DFT results

formula & space group & system & functional & remark & result \\
\hline
Ti₄B₂SnPb & P2/m & - & MS0 & - & electronic density of states near the Fermi level (within about 0.2 eV) 0.325 states/eV per atom \\
Zn₃Pt₄Mg & I4/mmm & - & GGA-PBEsol & - & electronic density of states near the Fermi level (within about 0.2 eV) 0.227 states/eV per atom; arithmetic mean of the Voigt and Reuss shear moduli 73.40 GPa; Young's modulus E in the Hill approximation 194.4 GPa; elastic modulus C11 264.3 GPa; elastic modulus C12 144.7 GPa; elastic modulus C13 155.9 GPa \\
NiTa₃W₂ & P4/mmm & - & r2SCAN-L & - & electronic density of states near the Fermi level (within about 0.2 eV) 0.942 states/eV per atom \\
Ti₃Te₄ & R3̄m & - & OFR2 & - & electronic density of states near the Fermi level (within about 0.2 eV) 0.881 states/eV per atom \\
Sc₄La₂As₂S & Cm & -2.4% equibiaxial strain in (001) & HSE & - & electronic density of states near the Fermi level (within about 0.2 eV) 0.601 states/eV per atom; total energy per atom referenced to zero strain 10.09 meV atom⁻¹; mean biaxial stress (tension positive) -2.738 GPa \\
Cr₃Mo₂C₂ & C2/m & +2.4% [100] uniaxial strain, lateral dimensions fixed & GGA-PBEsol & doubtful: the average over energy may be far from the value at the Fermi level itself, and can even change the other way & electronic density of states near the Fermi level (within about 0.2 eV) 0.679 states/eV per atom \\
Mg₂Ti₅ & C2/m & [010] axis strained uniaxially by +2.25% & WC & - & electronic density of states near the Fermi level (within about 0.2 eV) 1.355 states/eV per atom \\
CuThPO & P4/nmm & -2% equibiaxial strain in (110) & GAM & - & electronic density of states near the Fermi level (within about 0.2 eV) 0.063 states/eV per atom; total energy per atom referenced to zero strain 10.48 meV atom⁻¹; mean biaxial stress (tension positive) -5.065 GPa \\
dhcp aluminum & - & +1.5% equibiaxial strain in (0001) & r²SCAN & - & electronic density of states near the Fermi level (within about 0.2 eV) 0.356 states/eV per atom; average band velocity magnitude at E_F 13.67 10⁵ m/s; total energy per atom referenced to zero strain 4.752 meV atom⁻¹; mean biaxial stress (tension positive) 2.558 GPa \\
CuCo₂Ti₃ & P4/mmm & sheared by +0.75% between the [001] and [100] axes & r²SCAN & - & electronic density of states near the Fermi level (within about 0.2 eV) 1.161 states/eV per atom; total energy per atom referenced to zero strain 0.129 meV atom⁻¹; shear component of the stress tensor 0.416 GPa \\
Co₄FeZr & F4̄3m & (001)-plane biaxial strain: -3.6%, cell clamped out of plane & GGA-PBEsol & - & electronic density of states near the Fermi level (within about 0.2 eV) 1.117 states/eV per atom; near-E_F spin polarization -53.22 %; largest on-site spin moment 2.682 μB; MCA energy (positive for easy-axis anisotropy) 0.012 meV atom⁻¹; K_u 0.173 MJ/m³; M_orb for the most magnetic atomic species 0.067 μB \\
GaPd₆W & P4/mmm & - & r²SCAN & - & electronic density of states near the Fermi level (within about 0.2 eV) 0.651 states/eV per atom \\
Fe₂Nb & Fd3̄m & - & GGA-PBEsol & - & electronic density of states near the Fermi level (within about 0.2 eV) 1.371 states/eV per atom; near-E_F spin polarization -3.09 %; largest on-site spin moment 0.990 μB \\
AlV₄B₅ & Amm2 & P = 1.5 GPa & GGA-PBEsol & - & electronic density of states near the Fermi level (within about 0.2 eV) 0.466 states/eV per atom \\
C54 titanium digermanide & Fddd & [100] axis strained uniaxially by +2% & DFT-LDA & - & electronic density of states near the Fermi level (within about 0.2 eV) 0.367 states/eV per atom \\
PtPd₃CoCu₅ & Pmm2 & - & GGA-PBEsol & - & electronic density of states near the Fermi level (within about 0.2 eV) 0.876 states/eV per atom; near-E_F spin polarization -43.22 %; largest on-site spin moment 1.806 μB \\
Al₃AuRh₂Hf₃ & P6̄2m & - & SCAN & - & electronic density of states near the Fermi level (within about 0.2 eV) 0.279 states/eV per atom \\
In₃Ru₂Ti₃ & P6̄2m & - & GGA-PBEsol & - & electronic density of states near the Fermi level (within about 0.2 eV) 0.776 states/eV per atom \\
W₂TaHfC₄ & C2/m & +0.8% equibiaxial strain in (001) & OFR2 & - & electronic density of states near the Fermi level (within about 0.2 eV) 0.228 states/eV per atom; total energy per atom referenced to zero strain 2.763 meV atom⁻¹; mean biaxial stress (tension positive) 5.566 GPa \\
MgO₄ & P2/m & - & DFT-LDA & doubtful: a missing or small moment may come from starting with too little spin, or none & electronic density of states near the Fermi level (within about 0.2 eV) 0.401 states/eV per atom \\
Ni2AuSn4 & R-3m & at 16 GPa & N12 & - & electronic density of states near the Fermi level (within about 0.2 eV) 0.306 states/eV per atom \\
In₅Ru₄Fe & P4/mmm & P = 10 GPa & PBEsol+SOC & - & electronic density of states near the Fermi level (within about 0.2 eV) 1.087 states/eV per atom; largest on-site spin moment 1.935 μB; highest atom-resolved orbital moment m_L in absolute value 0.110 μB \\
NiRuY₂Ge₄ & Amm2 & - & DFT-LDA & - & electronic density of states near the Fermi level (within about 0.2 eV) 0.527 states/eV per atom \\
Cd2IrO4 & P2/m & on the lattice of Mn2IrO4 & GGA-PBEsol & - & electronic density of states near the Fermi level (within about 0.2 eV) 0.602 states/eV per atom; near-E_F spin polarization -34.06 %; arithmetic mean of the Voigt and Reuss shear moduli 39.42 GPa; Young's modulus E in the Hill approximation 111.9 GPa; largest on-site spin moment 0.308 μB; ν_VRH 0.419 \\
Ni6CuGe & P-6m2 & +2% uniaxial strain along [1-100] & r²SCAN & - & electronic density of states near the Fermi level (within about 0.2 eV) 0.941 states/eV per atom; near-E_F spin polarization -60.13 %; largest on-site spin moment 0.438 μB \\
GaZnTi₂ & P4/mmm & +1.2% equibiaxial strain in (001) & AM05 & - & electronic density of states near the Fermi level (within about 0.2 eV) 0.899 states/eV per atom; average band velocity magnitude at E_F 2.515 10⁵ m/s; total energy per atom referenced to zero strain 1.403 meV atom⁻¹; mean biaxial stress (tension positive) 1.258 GPa \\
Np₂KTe₆ & Immm & - & r²SCAN & - & electronic density of states near the Fermi level (within about 0.2 eV) 0.525 states/eV per atom; near-E_F spin polarization 96.78 %; largest on-site spin moment 3.584 μB \\
ZnPt₄Hf₂Mg & R3̄m & [0001] axis strained uniaxially by -1.2% & OFR2 & - & electronic density of states near the Fermi level (within about 0.2 eV) 0.478 states/eV per atom \\
Ti4AlC2Te & P-6m2 & on the lattice of Ti4AlC2Se & DFT-LDA & - & electronic density of states near the Fermi level (within about 0.2 eV) 0.287 states/eV per atom \\
Sc₃As₂Se & P3̄m1 & with the lattice vectors of Sc₃As₂S & LDA+SOC & - & electronic density of states near the Fermi level (within about 0.2 eV) 0.288 states/eV per atom \\
AlCuCoTi & F4̄3m & - & r2SCAN+SOC & - & electronic density of states near the Fermi level (within about 0.2 eV) 0.856 states/eV per atom \\
V3CuN & Pm-3m & - & GGA-PBEsol & - & electronic density of states near the Fermi level (within about 0.2 eV) 1.023 states/eV per atom; arithmetic mean of the Voigt and Reuss shear moduli 94.24 GPa; Young's modulus E in the Hill approximation 249.4 GPa; elastic modulus C11 401.4 GPa; elastic modulus C12 151.9 GPa; elastic modulus C44 78.02 GPa \\